First-principles data

r2SCAN+rVV10 gives a (001)-oriented tetragonal BiScZr surface (I4/mmm, No. 139) a surface energy σ of 0.88 J m-2.

r2SCAN gives a (111)-oriented cubic Au surface (Fm-3m, No. 225) a surface energy σ of 0.87 J m-2. Experiment gives Au (Fm-3m) a mean surface energy of 1.35 J/m² (solid-vapor interface).

r2SCAN predicts that a (11-2)-oriented monoclinic LaNiO6RuSr surface (Cm, No. 8) has a surface energy σ of 1.36 J m-2.

r2SCAN gives a (20-25)-oriented rhombohedral IrMn3Zr2 surface (R-3m, No. 166) a surface energy σ of 2.20 J m-2.